DFT results

According to SevenNet-0 (machine-learned potential), orthorhombic PZT 50/50 (Amm2, orthorhombic) has a formation energy of -2.40 eV per atom.